Formula, Symmetry, Case, Method, Remark, E_f [eV/atom], observed
AgCuHfSn₄Zr, Pm, superlattice with a 2 + 2 repeat, PBEsol, -, -0.32, -
Ba₂SSeSr₂Te₂, Pmm2, superlattice with a 1 + 1 repeat, r2SCAN, -, -2.19, -
Bi₂GeHf₆, P6̄, -, r2SCAN, -, -0.26, -
CdPbZr6, P4/mmm, 1 + 1 superlattice, BLYP, doubtful: it includes the strain energy of another functional's geometry, -0.05, -
D0a AlCu₃, -, -, rev-vdW-DF2, doubtful: it includes the strain energy of another functional's geometry, -0.19, AlCu3 (phase not stated): formation enthalpy -16.8 kcal/mol (298 K)
AuAg, R-3m, -, PBEsol, -, -0.05, "Ag0.5Au0.5 (alloy, Fm-3m): formation enthalpy -0.95 kcal/mol, or -0.0412 eV/atom (solid solution)"
BaLa2Co, R3m, -, r2SCAN, -, 0.05, -
CdMo₃, Pm3̄n, -, PET-OMat-S (machine-learned potential), -, 0.40, -
Mn2CoNiSi2, P21/c, 2 + 2 superlattice, HSE06, doubtful: it includes the strain energy of another functional's geometry, -0.32, -
Ge₃Pt₄SiZr₄, Pm, -, PBEsol, -, -1.11, -
Ag₂Al₂La, I4/mmm, -, TM, -, -0.31, -
C₂GaGeMn₂Zr₂, P3m1, superlattice with a 2 + 2 repeat, r2SCAN, doubtful, -0.40, -
cubic LaAlO3, Pm-3m, -, r2SCAN, doubtful: it includes the strain energy of another functional's geometry, -3.59, LaAlO3 (R-3c): formation enthalpy -3.7185 eV/atom (298 K)
K₂SSeTl₂, P2₁/c, superlattice with a 2 + 2 repeat, rSCAN, doubtful: it includes the strain energy of another functional's geometry, -0.86, -
AgAuBi₂CuIn, Pmm2, superlattice with a 1 + 1 repeat, r2SCAN, -, 0.04, -
In₄PtRh, P4/mmm, superlattice with a 1 + 1 repeat, MS0, doubtful: it includes the strain energy of another functional's geometry, -0.45, -
Fe2CoGa, F-43m, -, PET-OMat-S (machine-learned potential), -, -0.14, -
GaNiPdSiSr, Pma2, superlattice with a 2 + 2 repeat, optB88-vdW, doubtful: it includes the strain energy of another functional's geometry, -0.63, -
Ba3PtPd8, R-3m, -, r²SCAN+SOC, doubtful: it includes the strain energy of another functional's geometry, -0.54, -
Ag₄Pd, Immm, -, r2SCAN, -, -0.05, -
RbTlF2, Amm2, 1 + 1 superlattice, LDA, doubtful: it includes the strain energy of another functional's geometry, -2.46, -
CInV₂, P6₃/mmc, -, vdW-DF, doubtful: it includes the strain energy of another functional's geometry, -0.32, -
Ge₂HfTi₂Zr, P2₁/m, superlattice with a 2 + 2 repeat, WC, doubtful: it includes the strain energy of another functional's geometry, -0.77, -
BaCo₂Ga₄Mg₂Sr, P4/mmm, superlattice with a 1 + 1 repeat, HSE06, doubtful: it includes the strain energy of another functional's geometry, -0.16, -